Calculations on hafnium on the lanthanum site (HfLa) in La₂IrIn₈ [Cmmm, orthorhombic] (on 1 of 6 sublattice sites) with r²SCAN yield a unit-cell edge length a of 6.630 angstrom, a length of lattice vector b of 6.667 angstrom, a lattice constant c of 12.27 angstrom, a ⟨d_NN⟩ (dopant site, 13-fold coordination) of 3.264 angstrom and a per-atom volume change ΔV/V_0 of -2.320 %.
With r²SCAN+D3(BJ), we obtain for lead on the sulfur site (PbS) in β-gallium(II) sulfide [P6₃/mmc, hexagonal] (on 1 of 16 sublattice sites) a unit-cell edge length a of 3.572 angstrom, a lattice constant c of 16.19 angstrom, a ⟨d_NN⟩ (dopant site, 3-fold coordination) of 2.871 angstrom and a per-atom volume change ΔV/V_0 of 4.258 %.